Simulation summary

When InGaSe (I4/mmm) is calculated with r2SCAN+rVV10, the magnetic moment is 0.00 μB per atom. We ran r2SCAN on HfTiCrMn3 (R-3m) and found that its shear modulus is 90 GPa and its Young's modulus is 199 GPa. When Fe2TiO5 (Pc) is calculated with r2SCAN+U, the largest atomic moment is 3.88 μB, the magnetisation is 0.00 T and the lead of parallel spins over the best other order is -195.3 meV per magnetic atom. We ran r2SCAN on Ba5NiO2 (P-1) (remark: the magnetic order is undecided) and found that its largest atomic moment is 0.57 μB, its magnetisation is 0.00 T, its size of the spin polarisation at Fermi level is 0.00 % and its lead of parallel spins over the best other order is -7 meV per magnetic atom. When RbTlI2Br2 (C2/c) is calculated with HSE06, the calculated least direct gap is 2.32 eV, the density is 4.16 g/cm³ and the energy above competing phases is 14 meV/atom. We ran r2SCAN on Mo12Mn12C5 (F-43m) and found that its volume is 12.7 Å³ per atom. We ran r2SCAN+U on CuNiHfO4 (Pc) and found that its formation energy is -2.21 eV per atom. We ran r2SCAN on HgGaTe2 (R-3m) and found that its formation energy is -0.17 eV per atom. We ran r2SCAN+U+rVV10 on Ti2SnO4 (P2_1) (remark: the magnetic order is undecided) and found that its magnetic moment is 0.01 μB per atom. When Nb2N3 (P21/c) (no spin) is calculated with r2SCAN, the density is 7.57 g/cm³, the cohesive energy is 6.57 eV/atom and the states at Fermi level is 0.137 per eV per atom. When the (201) surface of Nb6NiAl (Pm-3) is calculated with r2SCAN, the work function is 4.08 eV. When Nb2Se5 (P2_1/m) is calculated with r2SCAN+rVV10, the density is 6.14 g/cm³, the energy above competing phases is 35 meV/atom, the cohesive energy is 4.72 eV/atom and the states at Fermi level is 0.18 per eV per atom. We ran r2SCAN on La12CoNi6 (Im-3) and found that its bulk modulus is 36 GPa. When InIr2O6 (P21/m) is calculated with r2SCAN, the largest atomic moment is 0.20 μB, the magnetisation is 0.00 T and the lead of parallel spins over the best other order is -4 meV per magnetic atom. We ran r2SCAN on the (101) surface of TiNiGe (Pnma) (no spin) and found that its work function is 4.14 eV. We ran r2SCAN on Al6B (R-3) and found that its density is 2.79 g/cm³, its energy above competing phases is 179 meV/atom, its cohesive energy is 3.80 eV/atom and its states at Fermi level is 0.33 per eV per atom.